Calculated properties

amorphous Al2O3 on β-Ga2O3(-201), O atom (bonded to 1 Al at 1.99 Å and 3 Ga at 2.02 to 2.06 Å; 2.6 Å from the defect's centre; 1.2 Å into the β-Ga2O3 from the interface) at an O vacancy (charge 0; 3.1 Å into the β-Ga2O3 from the interface) in a stack; r2SCAN ΔSCF on HSE06 geometries (remark: atoms' shifts narrowly missed their lab check; one small model of the interface; the glass has partly ordered); core-level O 1s binding-energy shift (relative to the same atom without the defect) 0.14 eV
SiO2 on Si(110), O atom (bonded to 2 Si at 1.62 Å with an angle of 132°; 3.3 Å from the defect's centre; 2.5 Å into the amorphous SiO2 from the interface) at a Si dangling bond (backed by three Si, a centre of the Pb family) with added F (charge 0; 0.1 Å into the Si from the interface) in a stack; PBEsol ΔSCF on HSE06 geometries (remark: atoms' shifts narrowly missed their lab check; one small model of the interface); core-level O 1s binding-energy shift (relative to the same atom without the defect) -0.07 eV; initial-state part of the O 1s shift (relative to the same atom without the defect) -0.11 eV; final-state (screening) part of the O 1s shift (relative to the same atom without the defect) 0.04 eV
amorphous In-Zn oxide (In:Zn = 1:2), O atom (neighbours Zn at 1.96 Å (which has 4 O), In at 2.15 Å (5 O), In at 2.15 Å (4 O), Zn at 2.21 Å (5 O); 2.2 Å from the defect) at an O vacancy (charge +2; the missing O was bonded to 1 In and 3 Zn; nearest metals Zn at 2.0 Å, Zn at 2.1 Å, Zn at 2.5 Å, In at 2.8 Å and In at 2.9 Å); HSE06 ΔSCF on r2SCAN geometries (remark: not checked against measurements; a learned potential made the glass; includes a lasting rearrangement of the glass; without the cell's charged background, about 0.2 eV higher per unit of positive charge); core-level O 1s binding-energy shift (relative to its element's mean in the defect-free film) 0.43 eV
hydroxylated m-HfO2(-111) with terminal and bridging OH coverages of 2.3 and 2.3 nm⁻², O atom (in C10H14IrO4; bonded to C and Ir, and to Hf of the surface) of the adsorbed product of the step O-H* + Ir(acac)3 → O-Ir(acac)2* + Hacac, coverage 0.76 per nm²; r2SCAN ΔSCF on r2SCAN+rVV10 geometries (remark: not checked against measurements; the product may have lower forms); core-level O 1s binding-energy shift (relative to O bonded to C and Ir in gaseous Ir(acac)3) 0.76 eV; initial-state part of the O 1s shift (relative to O bonded to C and Ir in gaseous Ir(acac)3) 1.67 eV; final-state (screening) part of the O 1s shift (relative to O bonded to C and Ir in gaseous Ir(acac)3) -0.91 eV
monoclinic HfO2(010) between TiN(001) electrodes with 3.7 more O per nm², O atom (bonded to 1 Si at 1.69 Å and 3 Hf at 2.28 to 2.50 Å; bonded to the added Si; 4.2 Å into the monoclinic HfO2(010) from the electrode's outer plane) at Si on Hf's site (3.6 Å into the monoclinic HfO2(010) from the electrode's outer plane) in a stack; PBEsol ΔSCF on r2SCAN geometries (remark: atoms' shifts narrowly missed their lab check; one small model of the interface; includes a wider rearrangement of the stack; the shift's zero is unsure by a few tenths of an eV); core-level O 1s binding-energy shift (relative to the mean line 3 to 5.5 Å from the metal in the monoclinic HfO2(010) without the defect) 0.84 eV; initial-state part of the O 1s shift (relative to the mean line 3 to 5.5 Å from the metal in the monoclinic HfO2(010) without the defect) 0.57 eV; final-state (screening) part of the O 1s shift (relative to the mean line 3 to 5.5 Å from the metal in the monoclinic HfO2(010) without the defect) 0.27 eV
hexagonal La2O3 with a bare (0001) surface, surface O atom (bonded to O and 3 La; 1.5 Å below the adsorbate-free surface's top heavy atom) beside reacted XeF2 (split into Xe (on La) and 2 × F (on La)), coverage 0.83 per nm²; HSE06 ΔSCF on r2SCAN+rVV10 geometries (remark: its lab check passed, but had no case like this; the substrate's O line converged slowly; other products may be lower; a little less sure, as it converged slowly); core-level O 1s binding-energy shift (relative to the substrate's own line) 3.08 eV
hydroxylated β-Ga2O3(010), with 5.8 terminal OH and 5.8 bridging OH per nm², O atom (in CH3O3S; bonded to S; accepting an H bond from O; one of 2 alike) of the adsorbed product of the step OH* + MeSO3H → O3SMe* + H2O, coverage 0.73 per nm²; PBEsol ΔSCF on r2SCAN+rVV10 geometries (remark: not checked against measurements; the product may have lower forms); core-level O 1s binding-energy shift (relative to O bonded to S in gaseous MeSO3H) -1.59 eV
amorphous HfO2 film on amorphous InGaZnO4, O atom (bonded to 1 Ga at 1.80 Å, 1 Hf at 1.98 Å and 1 In at 2.23 Å; 2.2 Å from the defect's centre; 0.8 Å into the amorphous InGaZnO4 from the interface) at an O vacancy (charge +2; 0.9 Å into the amorphous InGaZnO4 from the interface) in a stack; PBEsol ΔSCF on HSE06 geometries (remark: atoms' shifts narrowly missed their lab check; one small model of the interface; includes a wider rearrangement of the stack); core-level O 1s binding-energy shift (relative to the mean line inside the amorphous InGaZnO4 without the defect) 0.19 eV; initial-state part of the O 1s shift (relative to the mean line inside the amorphous InGaZnO4 without the defect) 0.01 eV; final-state (screening) part of the O 1s shift (relative to the mean line inside the amorphous InGaZnO4 without the defect) 0.18 eV
α-cristobalite SiO2 (101) with silanol number αOH = 4.9 nm⁻² (single silanols), O atom (in H5O3Si2; bonded to O and Si; accepting an H bond from O) of the adsorbed product of the step O-SiH2(SiH3)* + O3 → O-SiH(SiH3)(OOOH)* (earlier: Si3H8 binds at O-H and loses SiH3 as SiH4), coverage 0.61 per nm²; r2SCAN ΔSCF on r2SCAN+rVV10 geometries (remark: not checked against measurements; the product may have lower forms; less sure, as electrons probably drifted into a level that the hole pulls down); core-level O 1s binding-energy shift (relative to O bonded to O in gaseous O3) -3.26 eV; final-state (screening) part of the O 1s shift (relative to O bonded to O in gaseous O3) -1.83 eV
amorphous In-Ga-Zn oxide (In:Ga:Zn = 1:1:4), O atom (neighbours Ga at 1.91 Å (which has 4 O), Ga at 1.94 Å (4 O), Zn at 2.04 Å (4 O), In at 2.28 Å (5 O); 3.13 Å from the defect) at an O vacancy holding one H (charge +1; as H on metal; the missing O was bonded to 2 In and 2 Zn; nearest metals In at 1.9 Å, Zn at 2.0 Å, Zn at 2.2 Å, In at 3.0 Å and Ga at 3.0 Å); LAK ΔSCF on r2SCAN geometries (remark: not checked against measurements; a learned potential made the glass; without the cell's charged background, about 0.2 eV higher per unit of positive charge); core-level O 1s binding-energy shift (relative to its element's mean in the defect-free film) 0.82 eV
amorphous oxide of Ga and Zn in the atomic ratio 5:1, hydroxyl's O at an O vacancy holding two H (charge +2); r2SCAN ΔSCF (remark: a learned potential made the glass; without the cell's charged background, about 0.2 eV higher per unit of positive charge); core-level O 1s binding-energy shift (relative to its element's mean in the defect-free film, mean over 8 sites) 1.49 eV; core-level O 1s binding-energy shift (relative to its element's mean in the defect-free film, lowest of 8 sites) 0.91 eV; core-level O 1s binding-energy shift (relative to its element's mean in the defect-free film, highest of 8 sites) 2.11 eV
corundum (aluminium oxide), carbon at the aluminum position adjacent to hafnium at the aluminum position (C_Al–Hf_Al), charge +2, atom: O with 1 C at 1.30 Å and 1 Al at 2.01 Å, 1.3 Å from the defect; PBEsol ΔSCF on r2SCAN geometries (remark: such values missed their lab check); core-level O 1s binding-energy shift (relative to the perfect crystal) 3.00 eV